First-principles data

the rhombohedral Ba₂La₂NiTe₂O₁₂ (0001) surface in R-3, No. 148 (Ba termination above 3 O) was studied in r2SCAN+U, where its tensile surface stress averaged over directions equals 0.1 N/m. the trigonal Ba₃ZrSn₂O₉ (10-10) surface in P-3m1, No. 164 (a half layer of O termination above BaSnO, 2 O and BaZrO) was studied in r²SCAN, where its tensile surface stress averaged over directions equals 0.0 N/m. The (10-10) surface plane of trigonal Ag₃Co(CN)₆ (silver hexacyanocobaltate) in P-31m, No. 162 (a half layer of Ag termination above 2 N) was studied in r²SCAN, where its tensile surface stress averaged over directions equals -0.1 N/m. The (11-26) surface of BiGeTe3 in P-31m (ending in Te (out of BiGeTe3) over Ge0.5Te1.5 (out of BiGeTe3), BiGe0.5Te1.5 (out of BiGeTe3), BiGeTe2 (out of BiGeTe3) and BiGeTe3) was studied in r2SCAN+rVV10, where its tensile surface stress averaged over directions equals 0.1 N/m.